Compound, Space group, Theory, Remark, Result
zinc-blende SiGe, F-43m, GFN1-xTB (tight binding), -, Voigt–Reuss–Hill shear modulus 39.31 GPa; Hill Young's modulus E_H 100.7 GPa; ΔH_mix from the Fd-3m end members Si and Ge -50.89 meV/atom; ν_H 0.281; polycrystalline longitudinal sound velocity 5.972 km s⁻¹; transverse sound velocity v_t of the polycrystalline aggregate 3.298 km s⁻¹
orthorhombic Nb2Hf4TiTaSi8, Cmmm, PET-OMAD-S (machine-learned potential), -, Voigt–Reuss–Hill shear modulus 45.97 GPa; Hill Young's modulus E_H 124.7 GPa; Γ-point frequency of the computational cell's topmost phonon branch 369.7 cm^-1; ν_H 0.356; polycrystalline longitudinal sound velocity 4.875 km s⁻¹; transverse sound velocity v_t of the polycrystalline aggregate 2.303 km s⁻¹
triclinic Ga5AlP2As4, P1, GFN1-xTB (tight binding), -, Voigt–Reuss–Hill shear modulus 29.94 GPa; Hill Young's modulus E_H 76.32 GPa; Γ-point frequency of the computational cell's topmost phonon branch 377.5 cm^-1; excess enthalpy over a mechanical mixture of Imm2 Ga3PAs2 and Imm2 Al3PAs2 -18.93 meV/atom; ν_H 0.274; estimated Vickers hardness (empirical correlation) 4.521 GPa
cubic Au5W3, Im-3m, EAM (force field), doubtful: the cell is unstable against strain in DFT, Voigt–Reuss–Hill shear modulus 59.09 GPa; Hill Young's modulus E_H 164.3 GPa; single-crystal elastic constant C11 293.9 GPa; single-crystal elastic constant C12 226.1 GPa; single-crystal elastic constant C44 85.75 GPa